At the HISS level, defect complex of an oxygen vacancy and an added fluorine atom near the a-HfO₂/a-SiO₂ heterointerface (d_int = 1.2 Å (in a-HfO₂, from interface #1)) (remark: one site in one model; shallow levels aren't counted; includes a wider rearrangement of the stack) shows a stable charge across the gap of amorphous HfO2 of 1 e.